Calculated properties

Task: estimate the HSE06 + SOC result for tetragonal Bi2PdO4 (P4/ncc).
Answer: undoped conductivity over relaxation time (900 K) 0.0025 ×10¹⁸ per Ω m s

Q: What does r²SCAN give for the oxygen 1s core state in defect spinel Zn2Ti3O8 (reference: IrO2, in space group 136)?
A: The binding energy from the valence band top is 527.86 eV, the binding energy shift is -2.14 eV, the initial state part of the shift is -3.40 eV and the screening part of the shift is 1.26 eV.

Task: estimate the r2SCAN+U result for MnFeSiO4 (Pnma) (at 300 K).
Answer: cubic forces at classical thermal displacements percent of harmonic 14, four phonon percent of heat carrying phonons scattering 10 and tunnelling percent of conductivity 14

Q: What does r2SCAN+U give for monoclinic Zn2NiSeO6 (C2/c) (T = 600 K)?
A: The median free path (heat carriers) is 53 nm, the median speed (heat carriers) is 3.4 km/s and the median lifetime (heat carriers) is 12 ps.

Task: estimate the HSE06 + SOC result for valence-band holes in triclinic BaCu2SnSeS3 (P1).
Answer: highest power factor over relaxation time (300 K) 10 ×10¹⁰ W/(m K² s), highest power factor over relaxation time (600 K) 27 ×10¹⁰ W/(m K² s) and highest power factor over relaxation time (900 K) 40 ×10¹⁰ W/(m K² s)

Task: estimate the r²SCAN result for orthorhombic SrAu2 (Imma).
Answer: plasma energy 4.7 eV, root mean square Fermi speed 0.87 ×10⁶ m/s, coupling weighted logarithmic mean phonon energy 6.2 meV, coupling weighted root mean square phonon energy 8.0 meV, lambda times mean square phonon energy 20 meV² and phonon energy below which half of lambda lies 5.1 meV

Task: estimate the r²SCAN result for rhombohedral ZnBeS2 (R3m) (T = 300 K).
Answer: lattice thermal conductivity within one 100 nm grain (a) 14 W/(m K), lattice thermal conductivity within one 100 nm grain (b) 14 W/(m K) and lattice thermal conductivity within one 100 nm grain (c) 7.4 W/(m K)

Q: What does r²SCAN give for AlZrSbO6 (P42nm)?
A: The static dielectric constant is 16.